Simulation summary

Calculations on Ge on Al's site next to a vacancy of Al in wurtzite AlN [P63mc] (charge 0, spin 1, about C1 symmetry, nucleus: Al with 4 N at 1.87 to 1.92 Å, 4.59 Å from the atom with the most spin) with hybrid DFT (HSE06) (remark: the isotropic part lacks core polarization) yield a principal ²⁷Al hyperfine value (smallest in size) of -12.9 MHz, a principal ²⁷Al hyperfine value (middle in size) of -14.1 MHz and a principal ²⁷Al hyperfine value (largest in size) of -14.3 MHz.